Crystal; Symmetry; Method; Result
Gd5Rh3; No. 193; r2SCAN; "EFG tensor eigenvalue V_zz for Rh -7.62 ×10²¹ V/m²; η_Q(Rh) 0.32"
Lu3ScO6; No. 148; r2SCAN; "EFG tensor eigenvalue V_zz for Lu -16.7 ×10²¹ V/m²; η_Q(Lu) 0.47; magnitude of e²qQ/h at the Lu site 1411 MHz; highest nuclear quadrupole resonance frequency of lutetium 295 MHz"
CuRhTeO6; No. 15; r2SCAN+U; "EFG tensor eigenvalue V_zz for Cu -21.3 ×10²¹ V/m²; η_Q(Cu) 0.35; magnitude of e²qQ/h at the Cu site 113 MHz; highest nuclear quadrupole resonance frequency of copper 57.8 MHz; EFG tensor eigenvalue V_zz for Rh 7.66 ×10²¹ V/m²; η_Q(Rh) 0.15"
TaFeB3; No. 63; r2SCAN; "EFG tensor eigenvalue V_zz for Ta 10.4 ×10²¹ V/m²; η_Q(Ta) 0.88; magnitude of e²qQ/h at the Ta site 799 MHz; highest nuclear quadrupole resonance frequency of tantalum 157 MHz; EFG tensor eigenvalue V_zz for Fe -5.22 ×10²¹ V/m²; η_Q(Fe) 0.54"
CuCo2Se4; No. 12; r2SCAN; "EFG tensor eigenvalue V_zz for Cu -2.42 ×10²¹ V/m²; η_Q(Cu) 0.61; magnitude of e²qQ/h at the Cu site 12.9 MHz; highest nuclear quadrupole resonance frequency of copper 6.84 MHz; EFG tensor eigenvalue V_zz for Co 1.45 ×10²¹ V/m²; η_Q(Co) 0.50"
CaMg3Ag2; No. 191; r2SCAN; "EFG tensor eigenvalue V_zz for Ca 0.96 ×10²¹ V/m²; η_Q(Ca) 0.00; magnitude of e²qQ/h at the Ca site 0.949 MHz; highest nuclear quadrupole resonance frequency of calcium 0.203 MHz; EFG tensor eigenvalue V_zz for Mg 1.60 ×10²¹ V/m²; η_Q(Mg) 0.23"
NiSnSe4; No. 74; r2SCAN; "EFG tensor eigenvalue V_zz for Ni -0.85 ×10²¹ V/m²; η_Q(Ni) 0.65; magnitude of e²qQ/h at the Ni site 3.34 MHz; highest nuclear quadrupole resonance frequency of nickel 1.78 MHz; EFG tensor eigenvalue V_zz for Sn -2.38 ×10²¹ V/m²; η_Q(Sn) 0.25"
LaCoZn2Ga; P4/mmm; r2SCAN; "EFG tensor eigenvalue V_zz for La -0.77 ×10²¹ V/m²; η_Q(La) 0.00; magnitude of e²qQ/h at the La site 3.85 MHz; highest nuclear quadrupole resonance frequency of lanthanum 0.825 MHz; EFG tensor eigenvalue V_zz for Co 1.56 ×10²¹ V/m²; η_Q(Co) 0.00"
C7H14NNaO9P2; No. 2; r2SCAN+rVV10; "EFG tensor eigenvalue V_zz for Na 0.81 ×10²¹ V/m²; η_Q(Na) 0.55; magnitude of e²qQ/h at the Na site 2.05 MHz; highest nuclear quadrupole resonance frequency of sodium 1.07 MHz; EFG tensor eigenvalue V_zz for N -2.65 ×10²¹ V/m²; η_Q(N) 0.66"
Cu4AuGa; Pmmn; r2SCAN; "EFG tensor eigenvalue V_zz for Ga -1.45 ×10²¹ V/m²; η_Q(Ga) 0.58; magnitude of e²qQ/h at the Ga site 6.02 MHz; highest nuclear quadrupole resonance frequency of gallium 3.17 MHz"
PbCdSnCl6; No. 102; r2SCAN+rVV10; "EFG tensor eigenvalue V_zz for Pb -5.46 ×10²¹ V/m²; η_Q(Pb) 0.92; EFG tensor eigenvalue V_zz for Cd -1.58 ×10²¹ V/m²; η_Q(Cd) 0.62; EFG tensor eigenvalue V_zz for Sn -2.12 ×10²¹ V/m²; η_Q(Sn) 0.66"
C22H28MnN4O6; No. 2; r2SCAN+rVV10; "EFG tensor eigenvalue V_zz for Mn -2.05 ×10²¹ V/m²; η_Q(Mn) 0.80; magnitude of e²qQ/h at the Mn site 16.4 MHz; highest nuclear quadrupole resonance frequency of manganese 4.47 MHz"